Calculated properties

- CrZrSe3F [Pnma]: r2SCAN+rVV10 mass density 5.31 g/cm³, energy above the lowest-energy combination of other phases 53 meV per atom, E_coh per atom 4.86 eV/atom
- K2BaGd2O5 [R3m]: r2SCAN magnetic moment 0.0 μ_B/atom
- CuPdO2 [Pmna]: r2SCAN+U+rVV10 largest atom-resolved magnetic moment 0.64 μ_B, spontaneous magnetization 0.00 T, energy by which FM order is favored over the best competing order -33 meV per magnetic atom
- Sc3Si5 [Fdd2], nonmagnetic calculation: r2SCAN mass density 3.36 g/cm³, E_coh per atom 5.05 eV/atom, total density of states (TDOS) at EF 0.337 per eV per atom
- GeAs2Se5 [P4/mmm]: r2SCAN+rVV10 magnetic moment 0.0 μ_B/atom
- Fe6NiRh4Ga [P2/m]: r2SCAN average volume per atom 13 Å³ per atom
- CaIn2Sb2 (10-14) [R-3m]: r2SCAN+rVV10 surface formation energy 0.5 J m⁻²
- Si3P2H6 [I213]: r2SCAN high-frequency dielectric constant ε∞ (r2SCAN) 2.80
- FeAuTe2 [I-42d]: r2SCAN+rVV10 average volume per atom 28 Å³ per atom
- Cr2OsO6 [P4_2/mnm]: r2SCAN+U ΔHf -1.9 eV/atom
- ZnFeOCl3 [P2_1]: r2SCAN+U+rVV10 average volume per atom 23 Å³ per atom
- Mn3ReO8 [P-3m1]: HSE06 calculated bandgap energy 1.0 eV
- YAl(BO3)2 [R-3]: r2SCAN high-frequency dielectric constant ε∞ (r2SCAN) 3.16
- PbZr2O2 [I4/mmm]: r2SCAN shear modulus μ 40 GPa, elastic modulus 110 GPa
- orthorhombic SrTcO3, double counting: following, bands: r2scan, kelvin: 600: r2SCAN+DMFT at 600 K, paramagnetic largest long-lived local moment along one axis in paramagnetic DMFT 2.47 μ_B, maximum instantaneous local moment along a single axis (DMFT) 2.73 μ_B
- Al2HfN3 [P-3m1]: r2SCAN average volume per atom 9 Å³ per atom
- PdAgGa2 [C2/m]: r2SCAN mass density 8.92 g/cm³, energy above the lowest-energy combination of other phases 23 meV per atom, E_coh per atom 3.48 eV/atom, total density of states (TDOS) at EF 0.28 per eV per atom
- Mg3InN3 [R-3m]: r2SCAN ΔHf -0.7 eV/atom
- Ni2CoMoO6 [Cc]: r2SCAN+U ΔHf -1.5 eV/atom
- K3Na(SeS)(CO3) [P31m]: r2SCAN ΔHf -1.6 eV/atom
- GaMo3N5 [P31m]: r2SCAN mass density 7.30 g/cm³, energy above the lowest-energy combination of other phases 132 meV per atom, E_coh per atom 5.30 eV/atom, total density of states (TDOS) at EF 0.18 per eV per atom
- Fe2Cr2O9 [P-1]: r2SCAN+U+rVV10 largest atom-resolved magnetic moment 3.68 μ_B, spontaneous magnetization 0.00 T
- Ca2Bi2(PO4)3Cl [P1]: r2SCAN+rVV10 ΔHf -2.5 eV/atom
- LaSbTe3 [Pm]: r2SCAN+rVV10 magnetic moment 0.0 μ_B/atom